{"compound": "H-terminated Si(111) with one H per top-layer Si atom", "system": "etch step (*Si)GeCl3 + Cl(g) → *Si• + GeCl4(g) (Cl• breaking the last Ge-Si back bond, from the Ge side), periodic surface cell, 1.15 nm² in area", "method": "HSE06-D3(BJ)//r2SCAN+rVV10 with a CCSD(T) cluster correction", "remark": "this method missed its lab check on barriers; its electronic state is in doubt; semilocal DFT tends to lower or remove radicals' barriers; the saddle covers only a later part of the step; the saddle covers only part of the step", "transition-state energy relative to the adsorbed products [eV]": 0.88}